Simulation summary

Within r2SCAN+DMFT at 600 K with a fixed double counting, Ti$_4$CrGe$_3$ (space group P$\bar{3}$1m) (double counting: fixed, bands: r2scan, kelvin: 600) is found to have a percentage of magnetic-ion-derived states at the poorer edge of the DMFT gap E$_g$, reported as 0 if E$_g$ is zero or set by a wide band of 0.00 %.
Al$_2$VO$_5$(10$\bar{1}$) (space group C2/c) was studied in r2SCAN, where its surface energy equals 1.17 J m⁻².